Simulation summary

Nb2Ti2Pb3BaO12 (I4mm) / MACE-MPA-0 (machine-learned potential) / volume: 14 Å³/atom
AgZn7Pt (Fmm2) / HISS / volume: 15 Å³/atom
AuIrRu2Mg4 (C2/m) / PET-OMAD-S (machine-learned potential) / volume: 15 Å³/atom
Y6AsSe5 (C2/m) / DFT-PBEsol / volume: 23 Å³/atom
AgNa2PO4 (I-42m) / DFT-PBEsol / volume: 14 Å³/atom
Os2KCsF12 (R-3m) / mBEEF / volume: 17 Å³/atom
In4PSb3 (R3m) / DFT-r2SCAN / volume: 33 Å³/atom
SnSi8C (Cm) / GFN1-xTB (tight binding) / volume: 20 Å³/atom
SnCdYb (P-62m) / SevenNet-0 (machine-learned potential) / volume: 26 Å³/atom
Ta4GaTe2Se2S4 (Imm2) / MS1 / volume: 23 Å³/atom
LaPd2Hg2 (Fmmm) / BEEF-vdW / volume: 24 Å³/atom
CrNb4N5 (I4/m) / DFT-PBEsol / volume: 10 Å³/atom